Calculated properties

hybrid DFT (HSE06) gives a (001)-oriented film of MgAs2 (about 8 Å thick) a computed E_gap of 1.53 eV.